DFT results

When the zirconium-calcium pair (ZrY–CaY) in cubic Y2O3 (space group No. 206) (charge -1, spin 1/2, on the Y site with 6 O at a mean 2.28 Å and the Y site with 6 O at a mean 2.28 Å, about C1 symmetry, nucleus: Y with 6 O at 2.24 to 2.37 Å, 3.81 Å from the atom with the most spin) is calculated with DD-PBE0 on HSE06 geometries (remark: hardly checked against measurements for such a metal; the orbital term is left out, and may be large; the isotropic part lacks core polarization), the ⁸⁹Y Fermi contact coupling a_iso is -12.3 MHz and the axial component b of the ⁸⁹Y hyperfine tensor (where A∥ = a + 2b) is -2.35 MHz.

We ran rev-vdW-DF2 on CH3CH2OH on Ir(111) with 1.9 preadsorbed MeCp ligands per nm² (simulation cell of 1.61 nm² in the surface plane) and found that its q_Bader(ads) is 0.02 e, its work-function difference between the surface with and without the adsorbate is -0.27 eV and its highest harmonic vibrational frequency of the adsorbate is 3417 cm⁻¹.

We ran r²SCAN+rVV10 on the band of the O-H stretch of weakly hydrogen-bonded OH bonded to Si (the lower in wavenumber of 2 such; one mode per cell) at the reacting site before the step O-H* + Ir(EtCp)(cod) → O-Ir(cod)* + EtCpH (cod = 1,5-cyclooctadiene) on (101)-oriented alpha-cristobalite SiO2 with 4.9 Q3 Si-OH surface sites per nm² (lateral cell size 1.6 nm²) (remark: such values missed their lab check in r2SCAN+rVV10) and found that its harmonic frequency is 3697 cm⁻¹ and its harmonic wavenumber after deuteration (H → D) is 2693 cm⁻¹.

We ran HSE06-D3//r²SCAN+rVV10 on SiMe3Cl adsorbed on bare diamond(100), with symmetric dimers (2×1) (coverage 0.99 per nm², intact) (remark: the same calculation in r2SCAN+rVV10 missed its lab check; at best metastable, as a reacted form is lower in r2SCAN+rVV10) and found that its adsorption energy (negative if bound) is -0.46 eV.

When an O atom (bonded to 4 Zn; 2.80 Å from the defect) at an O vacancy holding one H (charge -1; as H on metal; the missing O was bonded to 1 In and 2 Zn; nearest metals Zn at 1.6 Å, Zn at 1.8 Å, In at 1.8 Å, In at 2.8 Å and Zn at 2.8 Å) in amorphous In-Ga-Zn oxide (In:Ga:Zn = 1:1:4) is calculated with HSE06 on r²SCAN geometries (remark: such values missed their lab check; a learned potential made the glass; metals trap two of the electrons, and in HSE06 such forms are almost never as stable as charge +1), the ¹⁷O quadrupolar coupling constant C_Q is -3.28 MHz.

When an In atom (neighbours O at 2.11, 2.13, 2.16 and 2.22 Å; nearest metal In at 3.13 Å; 1.75 Å from the defect) with the most spin in its sphere at an O vacancy (charge +1; the missing O was bonded to 2 In and 1 Ga; nearest metals In at 1.8 Å, In at 2.2 Å, Ga at 2.8 Å, In at 3.2 Å and In at 3.5 Å) in amorphous indium gallium zinc oxide with an atomic ratio of In:Ga:Zn = 10:1:1 is calculated with r2SCAN meta-GGA (remark: a learned potential made the glass; it may ionize in a larger cell; this form is never the stable one in HSE06), the s-orbital spin population in the atom's PAW sphere is 0.139 electrons, the np↑ − np↓ within the atomic PAW sphere is 0.088 electrons and the d component of the site-projected spin magnetisation (PAW sphere) is 0.003 electrons.

When Mg at the Σ11 (332)[1-10] symmetric tilt grain boundary in fcc Cu (one solute atom per 1.20 nm²) is calculated with DFT (PBEsol) (remark: only its sign in r2SCAN was checked against measurements), the solute-induced change in the work of separation per solute atom in the Rice-Wang model, lowest-energy site on either fracture surface (negative = embrittling) is -0.30 eV.

We ran PBEsol + harmonic transition-state theory on rescaled r²SCAN geometries and vibrations on Ar migration by the interstitial mechanism in AuAl2 (space group Fm-3m) (on the way Ar takes a site of Al and pushes that atom out) (remark: not checked against measurements; one saddle of the network is mostly a move of host atoms, with an assumed prefactor; most of the impurity would be trapped at vacancies, so a measured diffusivity would be lower) and found that its base-10 logarithm of the diffusivity D (m²/s) at 100 °C is -14.0, its base-10 logarithm of the diffusivity D (m²/s) at 400 °C is -10.0, its base-10 logarithm of the diffusivity D (m²/s) at 800 °C is -8.1, its activation energy for diffusion from the Arrhenius slope at 400 °C is 0.67 eV and its log₁₀[D₀/(m² s⁻¹)] at 400 °C is -5.0.

We ran optB88-vdW//rev-vdW-DF2 on I/WSi2(112) (adatom, Si-terminated tetragonal substrate, preadsorbed Si at 14.5 nm⁻²) (simulation cell of 1.24 nm² in the surface plane) (remark: the same calculation in rev-vdW-DF2 missed its lab check on clean surfaces; the search may have missed a lower arrangement of the layer) and found that its adsorption energy E_ads (negative = bound) is -2.80 eV and its change in E_ads with respect to the pristine surface (positive = less strongly bound) is -0.04 eV.

We ran HSE06 hybrid DFT on the titanium-lutetium pair (TiHf–LuHf) in monoclinic HfO2 (charge +1, spin 1, about C1 symmetry, nucleus: O with 3 Hf at 2.03 to 2.16 Å, 4.04 Å from the atom with the most spin) and found that its ¹⁷O Fermi contact term is -6.58 MHz, its anisotropic part b of the ¹⁷O hyperfine interaction (A∥ = a_iso + 2b) is -5.95 MHz, its quadrupolar coupling constant χ of oxygen-17 is -1.52 MHz, its asymmetry parameter of the electric-field-gradient (EFG) tensor is 0.73, its local spin population from Voronoi analysis is 0.070 electrons and its s-orbital spin population in the atom's PAW sphere is 0.002 electrons.

When a subsurface O interstitial in NiSi(010) (Ni/Si termination) (lattice parameters b < a < c, adsorbed O at 10.4 atoms/nm² (6 per cell), the weakest-bound one placed in its lowest-energy site up to 2.15 Å deep, others left on the surface) is calculated with rev-vdW-DF2 (remark: a whole plane shifted sideways, so it may depend on the slab's size; metastable, as a structure with another adatom moved lies lower), the maximum displacement of a substrate atom due to all O atoms in the supercell is 1.02 Å and the E_strain of the host lattice (whole cell, due to all O atoms) is 2.70 eV.

When ZrO2 (space group No. 14) (baddeleyite-type, a < b < c setting, β = 99°, relaxed (pure) shear on the (011)[100] slip system) is calculated with r2SCAN meta-GGA, the relative change in shear-plane spacing at 1.4% shear strain is 0.1 %, the relative change in shear-plane spacing at 3.5% shear strain is 0.2 %, the relative change in shear-plane spacing at 7% shear strain is 0.4 %, the relative change in shear-plane spacing at 10.5% shear strain is 0.5 %, the relative change in shear-plane spacing at 12.2% shear strain is 0.7 % and the relative change in shear-plane spacing at 14% shear strain is 1.0 %.